Sr2ZnSbBi (Cmc2_1, no. 36) / optB88-vdW (remark: doubtful: it includes the strain energy of another functional's geometry) / formation energy: -0.80 eV/atom
ZnGa6SiN8 (P-42m) / HISS+SOC / calculated band gap: 3.90 eV
Cs2NaP (P63/mmc) / r2SCAN / mean electron effective mass: 0.20 m_e
Ba2MgCl6 (P-62m, no. 189) / PET-OMat-S (machine-learned potential) / lowest optical phonon at the zone centre (negative if imaginary): -56.14 cm⁻¹
In2GaAlAs4 (R3m, no. 160) / r2SCAN / calculated band gap: 0.44 eV
Ba3HfZr2O9 (P-3m1, no. 164), shear strain of +2.25% between the [0001] and [11-20] directions / PBEsol / calculated band gap: 3.20 eV
MoFeCoPb (F-43m, no. 216) / HSE06 / calculated band gap: 0.00 eV
ZnHg4Se2Te3 (I-4m2, no. 119) / r2SCAN (remark: without LO-TO splitting) / highest zone-center phonon frequency: 178 cm-1
CsK2Ag3Sb2 (R-3m, no. 166) / r2SCAN / volume: 32.8 Å³/atom
Ti6O (P-31m, no. 162), +2% strain along [11-20], no Poisson relaxation / GFN1-xTB (tight binding) / energy relative to the unstrained cell: 6.074 meV/atom / uniaxial stress, positive in tension: 4.583 GPa
BaSrMg4Ag6 (P6/mmm, no. 191) / PET-OMat-S (machine-learned potential) / bulk modulus: 46 GPa
Bi3O4Cl (P4/mmm, no. 123), at the lattice parameters of Bi3O4Br / PBEsol (remark: without LO-TO splitting) / highest zone-center phonon frequency: 485 cm-1
Cs2LiInCl6 (P-3m1, no. 164), uniaxially strained by +0.75% along [1-100] / PET-OMat-S (machine-learned potential) / energy relative to the unstrained cell: 0.110 meV/atom / uniaxial stress, positive in tension: 0.149 GPa
TiCuB (P-3m1, no. 164) / HSE06 / density of states within about 0.2 eV of the Fermi level: 0.311 states/eV per atom
In4GaAl3As8 (P-4m2, no. 115), at the lattice parameters of In4GaAl3Sb8 / SCAN / calculated band gap: 0.00 eV
Ga4AlSb5 (Imm2, no. 44) / WC / volume: 28.7 Å³/atom
As4Se3Te3 (Cm, no. 8), biaxial ε∥ = -2%, (100) plane / PET-OMAD-S+D3(BJ) (machine-learned potential) (remark: without LO-TO splitting) / highest zone-center phonon frequency: 229 cm-1
ScInN2 (R3m), -1% biaxial strain in the (0001) plane / r2SCAN / lattice constant a: 3.471 Å / lattice constant c: 17.11 Å / density: 5.239 g/cm³ / mean distance to the nearest neighbour: 2.112 Å / shortest distance from In to its first shell of neighbours: 2.154 Å / longest distance from In to its first shell of neighbours: 2.173 Å
Cs2KMoF6 (Fm-3m, no. 225) / LDA (remark: doubtful: it includes the strain energy of another functional's geometry) / formation energy: -2.79 eV/atom
ScGa2N3 (Imm2, no. 44) / DSH / calculated smallest direct gap: 4.187 eV
Ca2CoPt3 (C2/m) / LDA / density of states within about 0.4 eV of the Fermi level: 0.821 states/eV per atom / largest spin moment on one atom: 1.149 μB
LiCo2Si (Fm-3m, no. 225), at the lattice parameters of MnCo2Si / r2SCAN / density of states within about 0.2 eV of the Fermi level: 0.442 states/eV per atom / mean Fermi velocity: 4.915 10⁵ m/s / largest spin moment on one atom: 0.000 μB
Ti2Pt2GeC (R3m, no. 160) / PET-OMAD-S (machine-learned potential) / volume: 15.7 Å³/atom
Ga2Al3P3As2 (R3m, no. 160), biaxial ε∥ = -1%, (0001) plane / HSEsol / calculated band gap: 1.71 eV
MoNbV4 (F-43m, no. 216) / PBEsol / phonon-limited resistivity at 300 K: 18.3 μΩ cm
Cs2Pd2CoS4 (Fmmm, no. 69) / r2SCAN+rVV10 / mean electron effective mass: 0.92 m_e
Ni5Si (C2/m, no. 12) / r2SCAN / density of states within about 0.4 eV of the Fermi level: 0.901 states/eV per atom / spin polarisation near the Fermi level: -46.84 % / largest spin moment on one atom: 0.466 μB
TaCuNi (P63/mmc) / LAK / volume: 14.0 Å³/atom
AlB2PAs2 (Imm2, no. 44), P = 15 GPa / PBEsol / lowest optical phonon at the zone centre (negative if imaginary): 115.7 cm⁻¹ / mean lattice thermal conductivity at 300 K: 107.2 W/(m K) / mean lattice thermal conductivity at 300 K with a single isotope of each element: 108.0 W/(m K)
CsKLi2Se2 (P4mm, no. 99) / PBEsol / elastic constant C13: 13.15 GPa / elastic constant C33: 22.22 GPa / elastic constant C44: 8.38 GPa / Poisson's ratio (Hill average): 0.250 / longitudinal speed of sound in a polycrystal: 3.127 km/s / transverse speed of sound in a polycrystal: 1.806 km/s
Mg3ZnO4 (P-6m2, no. 187), uniaxially strained by +2% along [11-20] / HSE06 / calculated smallest direct gap: 4.479 eV
Cs2LiAlCl6 (Fm-3m, no. 225) / TASK (remark: doubtful) / hole mass (harmonic mean over directions): 1.728 m_e